DFT results

a-InGaZnO4 model prepared by cooling at 3 K/ps, O atom (bonded to 1 In, 1 Ga and 1 Zn; 3.55 Å from the defect) at an O vacancy (charge +2; the missing O was bonded to 2 Ga and 1 Zn; nearest metals Ga at 1.9 Å, Zn at 1.9 Å, Ga at 2.0 Å, Zn at 3.2 Å and Zn at 3.3 Å); r2SCAN (remark: not checked against measurements; a learned potential made the glass; without the cell's charged background, about 0.2 eV higher per unit of positive charge; with the core hole its sign may differ); O 1s BE shift (initial state only) vs. mean O BE of the defect-free film: -0.47 eV; initial-state oxygen 1s core-electron binding energy minus that of the same atom without the defect: -0.02 eV